Calculated properties

Crystal & Case & Method & Remark & Result \\
\hline
gaseous WOCl4(thf) & name: tetrachlorooxo(tetrahydrofuran)tungsten & ωB97X-D3(BJ) & - & zero-point energy 3.526 eV \\
single quintuple layer of AlGaSe$_{3}$ in the α-In$_{2}$Se$_{3}$ type with Se-Al-Se-Ga-Se atomic sheets from the bottom & the polar form is the one with its fourfold metal below, in a form with sixfold metals and the middle anion centred (AbCaB), on the polar form's lattice & HSE06 on r2SCAN+rVV10 geometries & not checked against measurements & energy relative to the polar form 235.38 meV per 5-atom cell \\
clean GaAs(001)-c(4×4)β & reaction NH2N(CH3)2(g) → NH2* + N(CH3)2* (dissociative adsorption) at the two atoms of one dimer (bare As and bare As), the dimer is the middle one of its block, 1.28 nm² cell & rev-vdW-DF2//r2SCAN+rVV10 & not checked against measurements & adsorption energy before reaction (negative if bound) -0.45 eV \\
a-InGaZnO (In:Ga:Zn = 2:1:3) & In atom (neighbours O at 2.15, 2.17, 2.23, 2.24 and 2.26 Å; H at 1.74 Å; nearest metal Zn at 3.00 Å; 1.74 Å from the defect) at an O vacancy holding one H (charge -1; as H on metal; the missing O was bonded to 1 In, 1 Ga and 1 Zn; nearest metals Zn at 1.7 Å, Ga at 1.7 Å, In at 2.3 Å, In at 2.8 Å and Zn at 3.2 Å) & LAK on r2SCAN geometries & such values missed their lab check, which had only other elements; a learned potential made the glass; it may ionize in a larger cell; metals trap two of the electrons, and in HSE06 such forms are almost never as stable as charge +1 & quadrupole coupling C_Q of ¹¹⁵In -335 MHz; field-gradient asymmetry η 0.31 \\
the reaction SiH2Cl2* → SiHCl2* + H* on Si-terminated PtSi(011) (axes b < a < c) precovered with 17.7 Pt per nm² & 1.58 nm² cell & harmonic transition-state theory on rev-vdW-DF2 & this method missed its lab check on clean surfaces' barriers; an adsorbed state may be short-lived; it may split as it lands & log10 of the forward rate constant in s⁻¹ (200 °C) 12.1; log10 of the forward rate constant in s⁻¹ (300 °C) 12.1; log10 of the forward rate constant in s⁻¹ (400 °C) 12.1 \\
gaseous In(tBu)3 & name: tris(tert-butyl)indium & binary-encounter-Bethe (BEB) theory on G0W0 levels//ωB97X-D3(BJ) & not checked against measurements & total electron-impact ionization cross section at 50 eV 39.5 Å²; total electron-impact ionization cross section at 70 eV 41.4 Å²; total electron-impact ionization cross section at 100 eV 40.0 Å²; total electron-impact ionization cross section at 200 eV 31.5 Å²; total electron-impact ionization cross section at 500 eV 18.4 Å²; total electron-impact ionization cross section at 1000 eV 11.2 Å² \\
pristine p(2×2)-reconstructed Si(100) with buckled dimers & Ru atom (in O4Ru; bonded to 4 O) of reacted RuO4 (inserted into a surface Si-Si bond), coverage 0.85 per nm² & r2SCAN ΔSCF on r2SCAN+rVV10 geometries & not checked against measurements; other products may be lower; about the mean of a spin-split line; less sure for a transition metal in a compound & initial-state part of the Ru 3d5/2 shift (relative to Ru bonded to 4 O in gaseous RuO4) -5.74 eV \\
wurtzite gallium nitride & (Be$_{\mathrm{Ga}}$ + V$_{\mathrm{N}}$) complex, charge +1, spin 1/2, about C3v symmetry, nucleus: N with 4 Ga at 1.91 to 1.97 Å, 1.91 Å from the atom with the most spin, mean of 3 alike & hybrid DFT (HSE06) & this charge is never the stable one & isotropic ¹⁴N hyperfine coupling a 7.45 MHz; axial ¹⁴N hyperfine coupling b (A∥ = a + 2b) 2.00 MHz; quadrupole coupling eQVzz/h of ¹⁴N 0.60 MHz; field-gradient asymmetry η 0.47; net spin on the atom (in its Voronoi cell) 0.039 electrons; net s spin on the atom (in its PAW sphere) 0.003 electrons \\
H* on Cl-precovered, Al/Rh-terminated RhAl(110) (6.9 Cl/nm²) & 1.01 nm² cell & RPBE//rev-vdW-DF2 & the same calculation in rev-vdW-DF2 missed its lab check on clean surfaces & formation energy (against H2(g)) -0.18 eV; change in adsorption energy from the clean surface (positive if weaker) 0.18 eV \\
amorphous InGaZnO$_{4}$ (quenching rate = 270 K/ps) with one O atom replaced by Cl & at an O site originally bonded to Ga at 1.84 Å, Zn at 2.05 Å, In at 2.14 Å, Zn at 2.18 Å & HISS & a learned potential made the glass; not checked against measurements; one site in one model; includes a lasting rearrangement of the glass & reaction energy of filling the O vacancy (negative if favourable) (from ½Cl2, charge 0 when empty and +1 when filled, Fermi level at the conduction band minimum) -1.73 eV; reaction energy of filling the O vacancy (negative if favourable) (from ½Cl2, charge +2 when empty and +1 when filled, Fermi level at the conduction band minimum) -3.46 eV \\
ZnEt2 adsorbed on Ge(110), with one H on each top Ge atom & coverage 0.74 per nm², intact & ωB97M-V//r2SCAN+rVV10 & not checked against measurements & adsorption energy (negative if bound) -0.51 eV \\
WF6 adsorbed on bare WC(0001), ending in W & coverage 1.14 per nm², intact & r2SCAN+rVV10 & this method missed its lab check; at best metastable, as a reacted form is lower in r2SCAN+rVV10 & adsorption energy (negative if bound) -1.83 eV \\